Calculations on a Zn atom (bonded to 4 O; 3.02 Å from the defect) at interstitial H (charge -1; as H on metal; nearest metals Zn at 1.6 Å, Zn at 1.9 Å, Zn at 2.4 Å, Zn at 2.4 Å and Zn at 2.9 Å) in amorphous In-Zn-O with In:Zn = 1:5 with HSE06 on r2SCAN geometries (remark: such values missed their lab check; a learned potential made the glass; usually not the lowest form at this charge) yield a QCC C_Q for Zn-67 of 17.6 MHz.
With CCSD(T)//ωB97X-D3(BJ), we obtain for the gas-phase electron-impact dissociative ionization e + Si(O)H(OH) → SiO(OH)⁺ + H + 2e (remark: not checked against measurements) a thermodynamic threshold energy at 0 K of 12.85 eV.
Calculations on H_i defect in amorphous In-Ga oxide, cation ratio In:Ga = 3:1 (N = 180 atoms, sample 6) with DD-PBE0 (remark: a learned potential made the glass; the activation energy is too high, to judge by measurements) yield a percolation barrier for migration, referenced to the deepest site, charge +1 of 1.06 eV.
With LAK on r2SCAN geometries, we obtain for an In atom (bonded to 7 O at 2.08 to 2.61 Å) in InGaZnO4 with an amorphous structure (quenched sample no. 7, free of defects) (remark: such values missed their lab check, which had only other elements; a learned potential made the glass) a ¹¹⁵In quadrupolar coupling constant C_Q of 268 MHz.
Calculations on the unimolecular decomposition ScI2⁻ → I + ScI⁻ in vacuum with ωB97M-V//ωB97X-D3(BJ) (remark: not checked against measurements; spin-contaminated) yield a D(0 K) of 4.02 eV.
Calculations on AlClF2/NiAl(110) with mixed Al/Ni termination with rev-vdW-DF2 (remark: this method missed its lab check) yield an adsorption energy (negative values indicate binding) of -1.90 eV and an E_form using solid Al and HCl, HF and H2 gases as references of -5.39 eV.
With DFT-HSE06, we obtain for In_Ge in free-standing puckered monolayer GeS an upper limit of the stable charge-state range of 1 e and a lowest thermodynamically stable charge state of -1 e.
Calculations on the gas-phase dissociation SiCl2(NEtMe)⁺ → SiCl2 + NEtMe⁺ (rearranged) with ωB97M-V//ωB97X-D3(BJ) (remark: not checked against measurements) yield a D(0 K) of 0.79 eV.
With DFT-r2SCAN, we obtain for an O atom (neighbours Ga at 1.90 Å (which has 3 O), In at 2.19 Å (6 O), In at 2.20 Å (6 O), Zn at 2.42 Å (6 O); 3.03 Å from the defect) at an O vacancy (charge +1; the missing O was bonded to 3 In and 1 Ga; nearest metals Ga at 1.8 Å, In at 2.4 Å, In at 2.4 Å, In at 2.5 Å and Ga at 3.6 Å) in amorphous multicomponent oxide with In, Ga and Zn cations in a mole ratio of 2:1:2 (remark: a learned potential made the glass; this form is never the stable one in HSE06) a s contribution to the local spin moment in the PAW sphere of 0.004 electrons and a l = 1 projected spin population in the atom's PAW augmentation sphere of 0.048 electrons.
Calculations on the gas-phase dissociative ionization e⁻ + MoOCl(OH) → MoO(OH) + Cl⁺ + 2 e⁻ with r2SCAN-D4//ωB97X-D3(BJ) (remark: not checked against measurements) yield a thermodynamic threshold energy at 0 K of 17.39 eV.
With RPBE, we obtain for the exchange of a solute Zr atom with a neighboring Ag vacancy in Ag (space group Fm-3m, cubic) (hop length 2.9 Å, hop vector (0, 0.5, 0.5) in units of the lattice vectors a, b, c) (remark: not checked against measurements; may depend on the cell's size) an activation barrier for the jump of 0.54 eV.
Calculations on Ti in place of one N atom 0.8 Å below the N-terminated ε-TaN(10-11) surface (optimized geometry has Ti off its nominal site) with rev-vdW-DF2 yield a vertical position of Ti above the clean surface's outermost atoms of 0.70 angstrom, a Δr(Ti) relative to the lattice site of 1.68 angstrom, a Ti–N nearest-neighbour distance of 1.97 angstrom, a Bader charge on Ti of 0.72 e and a maximum relaxation distance of any host atom of 0.23 angstrom.
Calculations on the fragmentation [OsCl]⁺ → [Os]⁺ + Cl (gas phase) with ωB97M-V//ωB97X-D3(BJ) (remark: not checked against measurements; includes a large, rough spin-orbit shift) yield a D(0 K) of 3.45 eV.
Calculations on the 6-cation-layer brookite TiO2(100) slab in vacuum (planes indexed using lattice constants 9.2, 5.4, 5.1 Å, surface oxygen replaced by NH, 1 on each face of the 28 Å² cell) with r2SCAN on r2SCAN+rVV10 geometries (remark: not checked against measurements; these methods wrongly put other TiO2 phases below rutile) yield an energy relative to the bulk rutile (P42/mnm) phase and free NH3 and H2O at 0 K of 504.9 meV per cation and an E_bulk(parent crystal) − E_bulk(rutile, P42/mnm) of -28.7 meV per cation.
Calculations on SiMe3(OEt) adsorbed on Si(100)-(2×1), with one Cl on each dimer atom (undissociated, 0.85 molecules/nm²) with r2SCAN+rVV10 yield a slab deformation energy of 0.00 eV, an adsorbate deformation energy of 0.01 eV, an interaction energy of the strained adsorbate and surface in the distortion/interaction analysis of -0.42 eV and an E_ads,nl (nonlocal dispersion part of the adsorption energy) of -0.30 eV.
With rev-vdW-DF2//r2SCAN+rVV10, we obtain for the reaction O-H* + ZrCl4 → O-ZrCl3* + HCl at a full inhibitor layer of (dimethylamino)trimethylsilane (bound by SiMe3(NMe2) + H* → SiC3H9* + C2H7N; 2.8 per nm²), less one molecule per cell, on a-SiO2 (4.1 OH/nm²) (1.45 nm² surface unit cell) (remark: not checked against measurements; one patch of a glass that a learned potential made; the slab has a lower form) an E_TS relative to the separated reactants of -0.11 eV, a surface reaction barrier starting from the adsorbed state of 0.60 eV, a transition-state energy difference between the inhibited and uninhibited surfaces (inhibited − uninhibited, each at its best site) of 0.35 eV, a ΔE_r for forming the adsorbed products from the non-interacting reactants of -0.39 eV and a ΔE, separated reactants → separated products of 0.03 eV.
Calculations on the aqueous conversion of [Ni(NH3)3(H2O)3]²⁺ (octahedral, triplet) to [Ni(NH3)3(H2O)2]²⁺ (square pyramidal, triplet) (water in the balanced reaction taken as liquid) with ωB97M-V/SMD//B3LYP-D4 with no outer waters (remark: not checked against measurements) yield a ΔG⦵ at 25 °C of 22.2 kJ mol⁻¹.
With r2SCAN-D4//ωB97X-D3(BJ), we obtain for the gas-phase ion-pair formation e⁻ + ZnMe(OiPr) → ZnMe⁻ + OiPr⁺ (rearranged) + e⁻ (remark: not checked against measurements) a thermodynamic threshold energy at 0 K of 8.61 eV.
With LAK on r2SCAN geometries, we obtain for an O atom (bonded to 2 Ga and 2 Zn; 2.68 Å from the defect) at interstitial H (charge -1; as a hydroxyl; nearest metals Zn at 2.4 Å, Zn at 2.5 Å, Zn at 2.6 Å, Zn at 2.8 Å and Ga at 2.8 Å) in amorphous Ga-Zn-O with Ga:Zn = 2:1 (remark: such values missed their lab check; a learned potential made the glass; metals trap two of the electrons, and in HSE06 such forms are almost never as stable as charge +1; includes a lasting rearrangement of the glass) a ¹⁷O QCC (C_Q) of -3.55 MHz.
Calculations on O-vacancy defect near the interface of an amorphous Al2O3 film on amorphous InGaZnO4 (1.5 Å into the amorphous InGaZnO4 from interface 1, total charge +2, reaction: H in the O vacancy + H on a nearby anion → the vacancy + H2) with HISS (remark: one path at one site in one model; the products have a lower arrangement; not checked against measurements) yield an E_a,rev of 0.05 eV and a ΔE_rxn of 1.39 eV.
With ωB97M-V//r2SCAN+rVV10, we obtain for the reaction In(hfac)3* + 3 H* (on O) → In vacancy holding 3 H + In(hfac)3(g) at a top In atom (originally bonded to 5 O) on pristine bixbyite In2O3(111) surface (surface unit cell of 1.78 nm²) (remark: not checked against measurements; a state may be metastable; crowded by its periodic images) an E_des of the etch product of 4.19 eV.
Calculations on an Y dopant on a Zr site (Y_Zr) in HfZrO4 (space group P21, monoclinic) (chemically ordered alloy) with r2SCAN with HSE06 band edges + a polaron self-interaction correction (remark: a charge may not be stable; this method missed its lab check on levels) yield a ZPL of the conduction-band-to-defect transition (initial charge state 0) of 4.94 eV, a reorganization energy for electron capture by the q = 0 defect of 1.04 eV, a mean energy of the phonons coupled to electron capture by a center of charge 0 of 51 meV, a lower-bound Huang-Rhys factor for capture of an electron by the defect with charge 0 of 20.4, a classical CC-diagram barrier to nonradiative electron trapping by a defect of charge 0 of 3.68 eV and a PL band width W(300 K) for electron capture by the 0 state of 0.62 eV.
With HSE06-D3//r2SCAN+rVV10, we obtain for SF4 adsorbed on OH-terminated amorphous Al2O3 (7.2 OH nm⁻²) (coverage 0.90 per nm², reacted: split into SOF2 (with O from the surface, unbound), HF (with H from the surface, unbound) and F (on Al), 2 S-F bonds opened) (remark: not checked against measurements; one small patch, and a learned potential made the glass; the surface is metastable, as it has a lower form; other products may be lower) an adsorption energy with surface reaction, referenced to the gas-phase molecule (exothermic negative) of -2.89 eV.
With rev-vdW-DF2, we obtain for the CH2C(O)O* fragmentation step giving CH2* + CO2* on an Co(0001) slab (remark: this method missed its lab check) an intrinsic activation energy of the surface step, from the adsorbed reactant of 0.67 eV.